| compound | system | functional | Hirshfeld charge of the Sn atom (in the sixth atomic layer) [e] | Hirshfeld charge of the Sn atom (in the ninth atomic layer) [e] |
|---|---|---|---|---|
| H-terminated Si(001)-(2×1) under +1.5% biaxial strain | neutral Sn atom on Si's site, 2.44 nm² cell | r2SCAN+rVV10 | 0.08 | 0.08 |